1. Cd₃Sb₂S₄Te₂ (R3̄m, rhombohedral): rVV10 softest optical mode frequency at q = 0 (negative if unstable) 23.81 cm-1
2. ordered In₀.₅Al₀.₅Sn (P4/mmm, tetragonal): LDA softest optical mode frequency at q = 0 (negative if unstable) 44.91 cm-1
3. Ta₃MoN₂ (P3m1, trigonal): PBEsol softest optical mode frequency at q = 0 (negative if unstable) 57.31 cm-1, basal-plane ρe-ph at 300 K 35.43 μΩ cm, ρph(300 K) along c 36.43 μΩ cm, total EPC strength λ 0.943, electron mean free path (EMFP) at 300 K 2.940 nm
4. delta-AuSn (P63/mmc), -0.5% uniaxial strain along [11-20]: SOGGA (remark: doubtful: the k-mesh, or the interpolation on it, may be too coarse) softest optical mode frequency at q = 0 (negative if unstable) 56.03 cm-1
5. InGeGaTe₃ (I4mm, tetragonal), -1% biaxial strain in the (100) plane: r2SCAN softest optical mode frequency at q = 0 (negative if unstable) -67.77 cm-1
6. ordered GaP₀.₂₅As₀.₇₅ (P4̄m2, tetragonal): PBEsol softest optical mode frequency at q = 0 (negative if unstable) 67.33 cm-1, lattice thermal conductivity at 300 K, averaged over x, y and z 31.40 W/(m K), κ_lat ⊥ c at 300 K 33.13 W/(m K), κL along the c axis at 300 K 27.94 W/(m K), Tr(κL)/3 at 300 K with zero isotopic mass variance 31.95 W/(m K)
7. TaNb₂V₂Mo (Cmmm, orthorhombic): HSE06 softest optical mode frequency at q = 0 (negative if unstable) 39.92 cm-1
8. LaYCN₂O₂ (P3m1, trigonal): SevenNet-l3i5 (machine-learned potential) softest optical mode frequency at q = 0 (negative if unstable) 102.7 cm-1
9. Nb₂MoZn (P4/mmm, tetragonal), -1.5% uniaxial strain along [110]: HSE06 softest optical mode frequency at q = 0 (negative if unstable) 132.6 cm-1
10. Ta₄NiIr₇ (C2/m, monoclinic), +2% biaxial strain in the (001) plane, other dimensions held: r2SCAN softest optical mode frequency at q = 0 (negative if unstable) 39.99 cm-1
11. Cd2ZnSeTe2 (I-4m2), on the lattice of Hg2ZnSeTe2: PBEsol softest optical mode frequency at q = 0 (negative if unstable) 40.50 cm-1
12. bulk Janus 3R-MoSSe, at 6 GPa: rev-vdW-DF2 softest optical mode frequency at q = 0 (negative if unstable) 213.7 cm-1
13. TaPd₂ (Immm, orthorhombic), -0.75% uniaxial strain along [001]: HISS (remark: doubtful: it relaxed to a cell whose proportions differ from the given one's by over 8%) softest optical mode frequency at q = 0 (negative if unstable) 125.7 cm-1
14. ZrTi₃Mo₆Cr₂ (R3m, rhombohedral): MACE-MPA-0 (machine-learned potential) softest optical mode frequency at q = 0 (negative if unstable) 96.78 cm-1
15. ordered In₀.₅Al₀.₅Ge (P4/mmm, tetragonal), on the lattice of InAlSn2: PET-MAD-S 1.6 (machine-learned potential) softest optical mode frequency at q = 0 (negative if unstable) -33.55 cm-1
16. Sc2Mn2Ni3Rh (Fmmm): r2SCAN softest optical mode frequency at q = 0 (negative if unstable) 65.34 cm-1
17. Ru₂CuAl₆ (P3̄m1, trigonal): PET-OMAD-S (machine-learned potential) softest optical mode frequency at q = 0 (negative if unstable) 63.25 cm-1
18. YCoSi (P4/nmm): SevenNet-l3i5 (machine-learned potential) softest optical mode frequency at q = 0 (negative if unstable) 126.0 cm-1
19. FePdCu₂ (P4mm, tetragonal), +2% uniaxial strain along [100]: PBEsol softest optical mode frequency at q = 0 (negative if unstable) 125.0 cm-1
20. montroydite (mercury(II) oxide): PBEsol+D3(BJ) (remark: doubtful: it relaxed to a cell whose proportions differ from the given one's by over 8%) softest optical mode frequency at q = 0 (negative if unstable) 42.72 cm-1
21. Na2ZnSnSTe3 (Cm): PBEsol softest optical mode frequency at q = 0 (negative if unstable) 32.24 cm-1
22. In₃Al₃N₂As₄ (P3m1, trigonal): r2SCAN softest optical mode frequency at q = 0 (negative if unstable) 32.72 cm-1
23. Cd2Hg4STe5 (P3m1), +1% uniaxial strain along [1-100]: SOGGA softest optical mode frequency at q = 0 (negative if unstable) 15.02 cm-1
24. Mg3CaO4 (Pmmm): r2SCAN softest optical mode frequency at q = 0 (negative if unstable) 138.7 cm-1, lattice thermal conductivity at 300 K, averaged over x, y and z 10.20 W/(m K), Tr(κL)/3 at 300 K with zero isotopic mass variance 10.31 W/(m K)